Simulation summary

SrBeScF7 (space group P21/m, #11); r²SCAN; density: 2.84 g/cm³; energy above competing phases: 83 meV/atom; cohesive energy: 5.55 eV/atom
BaZn2SnSb (space group P4/nmm, #129); r²SCAN; density: 6.47 g/cm³; cohesive energy: 2.68 eV/atom; states at Fermi level: 0.242 per eV per atom
Cs4RbBr5 (space group R-3m, #166); r²SCAN+rVV10; density: 4.46 g/cm³; energy above competing phases: 5 meV/atom; cohesive energy: 3.18 eV/atom
spinel manganese cobaltite; r²SCAN; density: 5.81 g/cm³; energy above competing phases: 32 meV/atom; cohesive energy: 5.01 eV/atom
elpasolite Cs2KInF6; GGA-PBE; density: 4.21 g/cm³; energy above competing phases: -40 meV/atom; cohesive energy: 3.91 eV/atom
LiMnVO4 (space group Imma); r²SCAN+U; density: 3.98 g/cm³; energy above competing phases: 15 meV/atom
MgFe(OH)4 (space group P-3m1, #164); r²SCAN+rVV10; density: 3.09 g/cm³; energy above competing phases: 45 meV/atom
LaAg2In (space group Fm-3m); GGA-PBE; density: 8.17 g/cm³; cohesive energy: 3.27 eV/atom; states at Fermi level: 0.40 per eV per atom
hollandite-type manganese(IV) oxide; r²SCAN+rVV10; density: 4.36 g/cm³; energy above competing phases: 35 meV/atom; cohesive energy: 5.09 eV/atom [experiment: density = 4.21 g/cm³ (α); MnO2 (phase not stated): cohesive energy = 4.5 eV per atom]
Ce2(CN2)N2 (space group P-3m1); r²SCAN+rVV10; density: 5.52 g/cm³; energy above competing phases: -73 meV/atom; cohesive energy: 6.36 eV/atom
Mn3O2F2 (space group C2/m, #12); r²SCAN; density: 4.34 g/cm³; energy above competing phases: 128 meV/atom; cohesive energy: 4.65 eV/atom
gamma-titanium monohydride (space group P42/mmc, #131); r²SCAN; density: 4.10 g/cm³; energy above competing phases: -10 meV/atom; cohesive energy: 3.93 eV/atom; states at Fermi level: 0.44 per eV per atom
ThGeTe (space group I4/mmm, #139); r²SCAN; density: 8.71 g/cm³; cohesive energy: 5.16 eV/atom; states at Fermi level: 0.20 per eV per atom [experiment: ThGeTe (tetragonal): density = 8.97 g/cm³ (powder, X-ray density)]
CsPd5As3 (space group Cmcm, #63); r²SCAN; density: 8.26 g/cm³; energy above competing phases: 23 meV/atom; cohesive energy: 3.77 eV/atom; states at Fermi level: 0.47 per eV per atom
Tl2BaGeTe4 (space group I-42m); r²SCAN+rVV10; density: 6.84 g/cm³; cohesive energy: 3.32 eV/atom
La(SeO4)Br (space group Pc, #7); r²SCAN; density: 5.28 g/cm³; energy above competing phases: 11 meV/atom; cohesive energy: 4.59 eV/atom